compound & symmetry & case & method & E$_{f}$ [eV] \\
\hline
Al3 Ga7 & No. 2 & neutral O interstitial, 30-atom supercell, Ga-rich conditions & DFT-PBEsol & -2.92 \\